Within r2SCAN, an interstitially incorporated O2 molecule in amorphous gallium-zinc oxide (Ga:Zn molar ratio of 1:1) (charge 0, as a triplet O2 molecule, with O bonded to Zn at 2.33 Å, and O bonded to no metal) (remark: a learned potential made the glass) is found to have a r(O–O) of 1.218 Å, a highest defect-mode frequency in the harmonic, fixed-host approximation of 1474 cm-1 and an average Bader charge of those O atoms of -0.08 e.
The ligand transfer F* + Sn(acac)2 → acac* + SnF(acac), which hands acac to the added Zn atom (originally bonded to 5 F) on ZnF2(110) with one added ZnF2 unit (1.65 nm² cell) was studied in HSE06-D3(BJ)//r²SCAN+rVV10 (remark: r2SCAN+rVV10 missed its lab check on barriers; a higher saddle may lie on the way; a lower path may exist; the saddle covers only a later part of the step), where its reaction barrier with respect to the path's starting point equals 0.84 eV and its transition-state energy vs. reactants at infinite separation equals -1.23 eV.